Calculated properties

When the Pd$_{\mathrm{Ru}}$ defect in CsCl-type ruthenium monosilicide (12.5% Pd doping) is calculated with rSCAN, the density of states within about 0.4 eV of the Fermi level is 0.351 states/eV per atom. We ran DFT (LDA) on the La$_{\mathrm{Ba}}$ defect in trigonal barium disilicide (space group P-3m1, #164) (1 of 9 replaced) and found that its density of states within about 0.4 eV of the Fermi level is 0.360 states/eV per atom. We ran DFT-PBE on inverse Heusler Mn2CoSi (space group F-43m) (remark: doubtful) and found that its density of states within about 0.4 eV of the Fermi level is 0.667 states/eV per atom and its largest spin moment on one atom is 2.576 μB. We ran DFT-r2SCAN on thorium ruthenium boride (ThRu$_{3}$B$_{2}$) (space group P6/mmm, #191) and found that its density of states within about 0.4 eV of the Fermi level is 0.642 states/eV per atom. We ran WC on indium lithium oxide (InLiO) (space group P4/mmm, #123) (biaxially strained by -1.5% in the ordered crystal's own (001) plane) and found that its density of states within about 0.4 eV of the Fermi level is 0.165 states/eV per atom. When TiMo2ReS8 (space group Pmm2) is calculated with PBE+D3(BJ), the density of states within about 0.4 eV of the Fermi level is 0.444 states/eV per atom. When yttrium nickel boride (YNi$_{4}$B) (space group P6/mmm, #191) is calculated with TPSS, the density of states within about 0.4 eV of the Fermi level is 0.552 states/eV per atom. We ran DFT-PBEsol on CaMgSnPBr3 (space group Pmmm) and found that its density of states within about 0.4 eV of the Fermi level is 0.118 states/eV per atom and its highest zone-centre vibration of the computed cell is 235.4 cm⁻¹. We ran DFT-PBE on Sn₃In₃ZrCa (space group No. 99) and found that its density of states within about 0.4 eV of the Fermi level is 0.508 states/eV per atom. When the neutral C$_{\mathrm{i}}$ defect in Nb$_{2}$CSn MAX phase (space group P6$_{3}$/mmc, #194) (32-atom supercell) is calculated with r2SCAN+rVV10, the density of states within about 0.4 eV of the Fermi level is 0.478 states/eV per atom. When the Ge$_{\mathrm{Si}}$ defect (next to 2 Ni, 4 Pt and 5 Si) in platinum nickel silicide (PtNiSi$_{2}$) (space group Pm, #6) (16.7% Ge doping) is calculated with DFT-r2SCAN, the density of states within about 0.4 eV of the Fermi level is 0.279 states/eV per atom. We ran WC on the Pb$_{\mathrm{Al}}$ defect (site 2 of 3) in Ga-Al compound Ga$_{2}$Al$_{5}$ (space group R-3m, #166) (20% Pb doping) and found that its density of states within about 0.4 eV of the Fermi level is 0.429 states/eV per atom. We ran DFT-r2SCAN on a neutral Si vacancy (site 1 of 2) in TaTi3Si4 (space group Pmmm) (32-atom cell) and found that its density of states within about 0.4 eV of the Fermi level is 0.596 states/eV per atom. We ran DFT (LDA) on the Ti-Mn-Be compound Ti$_{2}$MnBe (space group Fm-3m, #225) and found that its density of states within about 0.4 eV of the Fermi level is 0.664 states/eV per atom. We ran TPSS on the neutral v$_{\mathrm{Si}}$ defect (site 2 of 4) in PbGeSi$_{4}$ (space group P3m1, #156) (24-atom supercell) and found that its density of states within about 0.4 eV of the Fermi level is 0.225 states/eV per atom. When the Pb$_{\mathrm{Sn}}$ defect in Mn-Co-Sn compound MnCoSn$_{2}$ (space group Fm-3m, #225) (25% Pb doping) is calculated with DFT (LDA) (remark: not the ground state), the density of states within about 0.4 eV of the Fermi level is 1.160 states/eV per atom, the spin polarisation near the Fermi level is -39.86 %, the net spin moment of the cell is 5.672 μB and the largest spin moment on one atom is 2.375 μB. We ran vdW-DF2 on cadmium cobalt oxide (CdCoO$_{2}$) (space group R-3m, #166) and found that its density of states within about 0.4 eV of the Fermi level is 0.616 states/eV per atom, its spin polarisation near the Fermi level is -87.86 % and its largest spin moment on one atom is 2.570 μB. When TaSiAs (space group P4/nmm, #129) is calculated with DFT-PBEsol, the density of states within about 0.4 eV of the Fermi level is 0.250 states/eV per atom. We ran DFT-PBEsol on a neutral Re interstitial in MoRe3S4Te4 (space group R3m) (48-atom cell) and found that its density of states within about 0.4 eV of the Fermi level is 0.210 states/eV per atom. When NbW2MoS8 (space group Pmm2) is calculated with rev-vdW-DF2, the density of states within about 0.4 eV of the Fermi level is 0.229 states/eV per atom. When Pd substituting for Pt in hcp Pt (space group P63/mmc) (1 in 36) is calculated with DFT-PBE (remark: doubtful), the density of states within about 0.4 eV of the Fermi level is 1.615 states/eV per atom. We ran DFT-r2SCAN on the Ag$_{\mathrm{Zn}}$ defect in zinc silicon arsenide (space group R3m, #160) (1 of 7 replaced) and found that its density of states within about 0.4 eV of the Fermi level is 0.194 states/eV per atom. When Si2C (space group Imm2) is calculated with AM05, the density of states within about 0.4 eV of the Fermi level is 0.138 states/eV per atom. We ran DFT-PBE on titanium palladium germanide (TiPdGe) (space group P31m, #157) and found that its density of states within about 0.4 eV of the Fermi level is 0.628 states/eV per atom.